Calculations on Ag on Ni's site in MnP-type NiSi [Pnma] with r²SCAN (remark: not checked against measurements) yield a lowest principal value of the force dipole tensor (positive when it dilates the crystal) of 9.0 eV, a median of the three elastic dipole tensor eigenvalues (positive when the crystal tends to expand) of 11.0 eV and a highest principal component of the elastic dipole tensor, P_max (positive for expansion of the host) of 11.8 eV.
Calculations on Si on Al's site next to a vacancy of N in wurtzite AlN [P63mc] (in its lowest form at each charge) with HSE (remark: not checked against measurements) yield a lowest principal elastic dipole moment at charge -1 and EF = Ev (positive sign: defect expands the lattice) of -7.7 eV, an intermediate principal value of the force dipole tensor (elastic dipole, positive for dilation of the crystal) in the -1 charge state, EF at the valence band top of 0.2 eV and a largest principal value of the elastic dipole tensor in charge state -1 with the Fermi level at the VBM (positive for lattice expansion) of 3.3 eV.
Calculations on Ru on the Al site in khatyrkite (CuAl2) with RPBE (remark: not checked against measurements) yield a lowest principal value of the force dipole tensor (positive when it dilates the crystal) of -8.3 eV, a median of the three elastic dipole tensor eigenvalues (positive when the crystal tends to expand) of -1.5 eV and a highest principal component of the elastic dipole tensor, P_max (positive for expansion of the host) of -0.7 eV.
Calculations on interstitial Sn in 4H-SiC (in the lowest form on its migration path) with r²SCAN (remark: a rival form or path lies close; not checked against measurements) yield a lowest principal elastic dipole moment at charge +2 and EF = Ev (positive sign: defect expands the lattice) of 25.5 eV, an intermediate principal value of the force dipole tensor (elastic dipole, positive for dilation of the crystal) in the +2 charge state, EF at the valence band top of 31.4 eV and a largest principal value of the elastic dipole tensor in charge state +2 with the Fermi level at the VBM (positive for lattice expansion) of 33.1 eV.
With HSE, we obtain for Al on Si's site next to In on Si's site in diamond cubic Si [Fd-3m] (in its lowest form at each charge) a lowest principal elastic dipole moment at charge -1 and EF = Ev (positive sign: defect expands the lattice) of 4.9 eV, an intermediate principal value of the force dipole tensor (elastic dipole, positive for dilation of the crystal) in the -1 charge state, EF at the valence band top of 13.0 eV and a largest principal value of the elastic dipole tensor in charge state -1 with the Fermi level at the VBM (positive for lattice expansion) of 13.0 eV.
Calculations on interstitial O in wurtzite GaN [P6_3mc] (in the lowest form on its migration path) with GGA-PBEsol (remark: a rival form or path lies close; not checked against measurements) yield a lowest principal elastic dipole moment at charge 0 (positive sign: defect expands the lattice) of 6.5 eV, a middle principal value of the elastic dipole tensor Pij at q = 0 (positive = expands the crystal) of 11.7 eV and a highest principal component of the elastic dipole tensor, P_max (charge state 0, positive for expansion of the host) of 18.8 eV.
Calculations on interstitial Mn in monoclinic hafnium zirconium oxide HfZrO4 [Pc] (an ordered alloy, in the lowest form on its migration path) with HSE (remark: a rival form or path lies close; the supercell may bias an open shell's anisotropy; not checked against measurements) yield a lowest principal elastic dipole moment at charge 0 (positive sign: defect expands the lattice) of 9.8 eV, a middle principal value of the elastic dipole tensor Pij at q = 0 (positive = expands the crystal) of 11.9 eV and a highest principal component of the elastic dipole tensor, P_max (charge state 0, positive for expansion of the host) of 18.1 eV.
With r²SCAN, we obtain for interstitial C in monoclinic ZrO2 (in its lowest form at each charge) (remark: not checked against measurements) a lowest principal elastic dipole moment at charge +4 and EF = Ev (positive sign: defect expands the lattice) of 10.0 eV, an intermediate principal value of the force dipole tensor (elastic dipole, positive for dilation of the crystal) in the +4 charge state, EF at the valence band top of 12.8 eV and a largest principal value of the elastic dipole tensor in charge state +4 with the Fermi level at the VBM (positive for lattice expansion) of 25.4 eV.
With DD-r²SCAN, we obtain for interstitial O in β-Si3N4 (in its lowest form at each charge) (remark: a doubtful state; not checked against measurements) a lowest principal elastic dipole moment at charge -2 and EF = Ev (positive sign: defect expands the lattice) of -1.3 eV, an intermediate principal value of the force dipole tensor (elastic dipole, positive for dilation of the crystal) in the -2 charge state, EF at the valence band top of 3.1 eV and a largest principal value of the elastic dipole tensor in charge state -2 with the Fermi level at the VBM (positive for lattice expansion) of 16.6 eV.
Calculations on Al on In's site in bixbyite In2O3 [Ia-3] (in its lowest form at each charge) with DD-r²SCAN (remark: not checked against measurements) yield a lowest principal elastic dipole moment at charge 0 (positive sign: defect expands the lattice) of -14.1 eV, a middle principal value of the elastic dipole tensor Pij at q = 0 (positive = expands the crystal) of -14.1 eV and a highest principal component of the elastic dipole tensor, P_max (charge state 0, positive for expansion of the host) of -11.7 eV.
With DD-r²SCAN, we obtain for interstitial Au in α-quartz SiO2 [P3221] (in its lowest form at each charge) (remark: the supercell may bias an open shell's anisotropy; not checked against measurements) a lowest principal elastic dipole moment at charge +2 and EF = Ev (positive sign: defect expands the lattice) of -0.6 eV, an intermediate principal value of the force dipole tensor (elastic dipole, positive for dilation of the crystal) in the +2 charge state, EF at the valence band top of 0.7 eV and a largest principal value of the elastic dipole tensor in charge state +2 with the Fermi level at the VBM (positive for lattice expansion) of 5.9 eV.
Calculations on Rh on the Ga site in monoclinic indium gallium zinc oxide InGaZnO4 [P2/m] (with its cations ordered, in its lowest form at each charge) with r²SCAN (remark: not checked against measurements) yield a lowest principal elastic dipole moment at charge +2 and EF = Ev (positive sign: defect expands the lattice) of 5.1 eV, an intermediate principal value of the force dipole tensor (elastic dipole, positive for dilation of the crystal) in the +2 charge state, EF at the valence band top of 7.9 eV and a largest principal value of the elastic dipole tensor in charge state +2 with the Fermi level at the VBM (positive for lattice expansion) of 12.8 eV.
Calculations on a B–B defect pair (B_C–B_C) in cubic C [Fd-3m] (in its lowest form at each charge) with HSE (remark: the pair may not be bound) yield a lowest principal elastic dipole moment at charge -2 and EF = Ev (positive sign: defect expands the lattice) of 11.1 eV, an intermediate principal value of the force dipole tensor (elastic dipole, positive for dilation of the crystal) in the -2 charge state, EF at the valence band top of 11.1 eV and a largest principal value of the elastic dipole tensor in charge state -2 with the Fermi level at the VBM (positive for lattice expansion) of 11.4 eV.
Calculations on Sb on the Mo site in α-MoSi2 [I4/mmm] with r²SCAN (remark: not checked against measurements) yield a lowest principal value of the force dipole tensor (positive when it dilates the crystal) of 12.9 eV, a median of the three elastic dipole tensor eigenvalues (positive when the crystal tends to expand) of 23.8 eV and a highest principal component of the elastic dipole tensor, P_max (positive for expansion of the host) of 23.8 eV.
Calculations on a F–vacancy defect pair (F_O–V_O) in cubic Sc2O3 [Ia-3] (in its lowest form at each charge) with HSE (remark: the supercell may bias an open shell's anisotropy; not checked against measurements) yield a lowest principal elastic dipole moment at charge 0 (positive sign: defect expands the lattice) of 0.8 eV, a middle principal value of the elastic dipole tensor Pij at q = 0 (positive = expands the crystal) of 2.8 eV and a highest principal component of the elastic dipole tensor, P_max (charge state 0, positive for expansion of the host) of 5.5 eV.
Calculations on interstitial P in zinc-blende GaAs (in the lowest form on its migration path) with r²SCAN (remark: a rival form or path lies close; this method missed its lab check) yield a lowest principal elastic dipole moment at charge +1 and EF = Ev (positive sign: defect expands the lattice) of 6.8 eV, an intermediate principal value of the force dipole tensor (elastic dipole, positive for dilation of the crystal) in the +1 charge state, EF at the valence band top of 9.6 eV and a largest principal value of the elastic dipole tensor in charge state +1 with the Fermi level at the VBM (positive for lattice expansion) of 19.8 eV.